Calculated properties

| Formula | Symmetry | System | observed | Functional | Result |
|---|---|---|---|---|---|
| MnF2 | Pbcn | - | MnF2 (phase not stated): band gap = 9.9 eV (polymorph uncertain); MnF2 (rutile, P42/mnm): ordered moment = 5 μB (for Mn) | DSH | computed widest gap near the Fermi level 8.022 eV; computed gap between filled and empty levels 8.022 eV; largest spin moment on one atom 4.715 μB |
| orthorhombic InPbClI2 | Cmcm, #63 | isolated sheet, 2L | - | N12-SX | computed smallest direct gap 3.220 eV |